Computed values

TiBaLi₂Se₄ (#121)
functional: HSE06 hybrid DFT
calculated Eg (direct): 2.53 eV
calculated band gap with SOC: 2.51 eV

SiTeS (#14)
functional: derived from HSE06, and from the study of self-trapping (r2SCAN+rVV10, with the carrier's self-interaction removed), with any spin-orbit correction
calculated separation of the self-trapped hole level from the CBM (any SOC correction included in the gap): 1.92 eV

Cu₄Bi₄O₄S₅ (#123)
functional: r2SCAN+rVV10
magnetic moment per atom: 0.0 Bohr magnetons per atom

ScLuRb₂O₄ (#51)
functional: r2SCAN+rVV10
volumetric mass density: 6.18 g cm⁻³
decomposition energy (negative if stable): 10 meV per atom
cohesive energy: 5.71 eV/atom

Al₃Be₂Mg₂Li₃S₁₀ (#122)
functional: r2SCAN meta-GGA
magnetic moment per atom: 0.0 Bohr magnetons per atom

Er₂La₄O₉ (#12)
functional: HSEsol
remark: 4f moments left out
magnetic moment per atom: 0.0 Bohr magnetons per atom

CdYPSe (#156)
functional: DD-r2SCANH with spin-orbit coupling
calculated VBM–CBM gap: 2.0 eV

Ga₃Ni₄Y₂ (#64), (0 2 1)-oriented surface, spin-restricted
functional: r2SCAN meta-GGA
surface energy: 1.4 J/m2